compound	symmetry	case	functional	remark	result
InGaZnO4 (amorphous, low density, 4.75 g/cm³)	-	In atom (with a share of the trapped electrons; neighbours O at 2.14, 2.20 and 2.38 Å; nearest metal Zn at 2.75 Å; 3.74 Å from the defect) at an O vacancy holding one H (charge -1; as H on metal; the missing O was bonded to 2 In and 1 Ga; nearest metals Ga at 1.7 Å, In at 1.9 Å, Ga at 3.3 Å, Zn at 3.6 Å and In at 3.7 Å)	r²SCAN	a learned potential made the glass; it may ionize in a larger cell; metals trap two of the electrons, and in HSE06 such forms are almost never as stable as charge +1	defect-induced increase in the s-electron population of the atom's sphere 0.29
W_3 cluster on β-Si3N4(10-10) with 4.5 NH2 and 4.5 NH groups per nm²	-	not reacted with the substrate	GGA-PBEsol	the same calculation in r2SCAN+rVV10 missed its lab check; may include a change of the surface itself; rests on an intact structure that is metastable against reacting with the surface; the flat form isn't level	energy of the heaped or upright form less the flat-lying form -0.72 eV
O vacancy in the vicinity of the a-In3GaZn2O8/a-Al2O3 interface	-	6.7 Å deep in a-In3GaZn2O8, measured from interface 2	HSE	one site in one model; shallow levels aren't counted; the defect moves or rebonds away from this site; a lower structure may be missing	equilibrium charge state over the entire bandgap of amorphous In3GaZn2O8 2 e
NiAl	Pm-3m	Si on Al's site	r²SCAN	not checked against measurements	formation energy relative to the most stable Si site in the extreme Ni-rich limit, where a native defect has zero formation energy 0.00 eV; formation energy relative to the most stable Si site in the extreme Al-rich limit, where a native defect has zero formation energy 0.00 eV; formation energy relative to the most stable Si site, at the midpoint of the chemical potential range 0.00 eV
A-La2O3	-	C in an interstitial position	HSE	-	r_min(C–O), charge state q = +4 1.28 angstrom; r_min(C–O), charge state q = +2 1.27 angstrom; r_min(C–O), charge state q = 0 1.30 angstrom; r_min(C–O), charge state q = -1 1.36 angstrom; r_min(C–O), charge state q = -2 1.39 angstrom
Cd-doped, O-deficient tetragonal ZrO2 (P42/nmc) with Cd on 3.12% of cation sites and compensating vacancies on 1.56% of O sites	-	fully relaxed, single Zr31CdO63 SQS	LDA	not checked against measurements	mean high-frequency relative permittivity 5.56
gas-phase dissociative ionization e⁻ + La(vinyl)Cl2 → LaCl2⁺ + C2H3 + 2 e⁻	-	-	PBE0-D3(BJ)//ωB97X-D3(BJ)	not checked against measurements	thermochemical onset at 0 K 9.26 eV
bare Mo(110) slab	-	O atom (bonded to H, and to 3 Mo of the surface) of intact adsorbed OH, adsorbed at an areal density of 0.89/nm²	RPBE ΔSCF on r2SCAN+rVV10 geometries	-	O 1s binding energy (referenced to the Fermi level, calibrated to one measured line) 532.36 eV
pristine (11-20) facet of GaN	-	reaction GeH4(g) → GeH3* + H* (dissociative adsorption; GeH3 goes to the Ga atom and H to the N atom) at two bonded surface atoms (bare Ga and bare N), periodic cell with a 1.14 nm² cross section	HSE06-D3(BJ)//r2SCAN+rVV10	its k-points omit Γ, so the gap may be too wide	calculated thin-slab band gap including surface states before the reaction 3.94 eV; E_HOMO − E_vac of the slab before the reaction step -6.65 eV; pre-reaction slab LUMO (vs. vacuum) -2.70 eV; calculated thin-slab band gap including surface states with the products adsorbed 3.41 eV
freestanding (111)-oriented ZrO2 thin film 5 cation layers thick, cut from the ferroelectric orthorhombic Pca2_1 phase	-	polarized along c, with Cl⁻ and H⁺ adsorbed on the positive and negative surfaces respectively, each at a coverage of 1 per 46 Å²	r2SCAN+rVV10	not checked against measurements	average Bader charge on the cations of cation plane 1, counting from the surface with positive polarization charge 2.64 e; average Bader charge on the cations of cation plane 2, counting from the surface with positive polarization charge 2.68 e; average Bader charge on the cations of cation plane 3, counting from the surface with positive polarization charge 2.68 e; average Bader charge on the cations of cation plane 4, counting from the surface with positive polarization charge 2.68 e; average Bader charge on the cations of cation plane 5, counting from the surface with positive polarization charge 2.65 e
MgCp2 adsorbed on Si(111), with one H on each top Si atom	-	molecular adsorbate, areal density 0.87 nm⁻²	HSE06-D3//r2SCAN+rVV10	not checked against measurements	E_ads (negative for stable adsorption) -0.49 eV
the transition state of the gas-phase oxidative addition MoCp2 + CH3OH → MoH(CH3O)Cp2	-	singlet path	ωB97X-D3(BJ)	-	O-H distance (breaking bond) 1.32 angstrom; breaking-bond O-H MBO 0.36; Mo-O distance (forming bond) 2.21 angstrom; Mayer bond order between the bond-forming Mo and O atoms 0.34; Mo-H distance (forming bond) 1.75 angstrom; Mayer bond order between the bond-forming Mo and H atoms 0.50
SiO2 on strained Si0.75Ge0.25(001), lattice-matched in-plane to Si	-	Si dangling bond (backed by two Si and one Ge, a model of the Pb1 centre) near the interface, 1.0 Å into the Si0.75Ge0.25 from interface 1, total charge 0, reaction: Si-H + H′2 → Si-H′ + HH′	RPBE	one path at one site in one model; the same calculation in HSE06 missed its lab check	reactant-state energy measured from the neutral passivated site and a gas-phase H2 molecule at infinite separation 0.43 eV; transition-state energy E_TS referenced to the isolated neutral passivated dangling bond and H2(g) 2.86 eV; relative energy of the final state (zero = neutral passivated site alone + H2 gas) 0.15 eV
amorphous oxide of Ga and Zn in the atomic ratio 2:1	-	O atom (neighbours Ga at 1.85 Å (which has 4 O), Ga at 1.85 Å (4 O), Ga at 1.95 Å (4 O); 2.75 Å from the defect) at an O vacancy (charge +1; the missing O was bonded to 3 Ga; nearest metals Ga at 1.8 Å, Ga at 1.9 Å, Ga at 2.7 Å, Ga at 3.4 Å and Zn at 3.4 Å)	r²SCAN	a learned potential made the glass; this form is never the stable one in HSE06	s contribution to the local spin moment in the PAW sphere 0.008 electrons; p contribution to the atom's net spin in its projector augmented-wave (PAW) sphere 0.039 electrons
one Pb atom on substrate-free monolayer 1H-MoS2 with a Mo-centred vacancy including three of its first-shell S atoms (cut from the top face)	-	-	r2SCAN+rVV10	this method missed its lab check	adsorption energy at the most stable site, relative to the isolated atom (positive = bound) 3.30 eV; transition-state energy for penetration relative to the free atom -1.53 eV; energy change on moving one Pb atom from the bulk to its most stable site -0.20 eV; E_TS for penetration vs. bulk Pb 1.57 eV; ΔE at the most stable site, relative to an adatom on the defect-free sheet -2.19 eV; ΔE_TS for passing through the sheet (ref. adatom on pristine sheet) -0.41 eV
amorphous In-Zn oxide (In:Zn = 1:1)	-	O atom (bonded to 1 In and 3 Zn at 1.90 to 2.09 Å), defect-free, quenched sample 2	r²SCAN	such values missed their lab check; a learned potential made the glass	¹⁷O quadrupole coupling constant (C_Q) -2.16 MHz; EFG asymmetry parameter η 0.75